DFT results

Within rev-vdW-DF2, the band of the Si-O stretch of O bonded to La and Si (one mode per cell) at the reacting site after the step La-O-H* + HfCl4 → La-O-HfCl3* + HCl (earlier: LaCp3 binds at O-H and loses Cp as CpH, then H2O replaces the grafted group's Cp with OH, releasing CpH (twice)) on SiO2(101) (α-cristobalite, 4.9 single silanols/nm²) (computational cell 1.6 nm² in area) (remark: the product may have lower forms) is found to have a mean bond length ⟨r⟩ of the stretching bonds of 1.600 angstrom.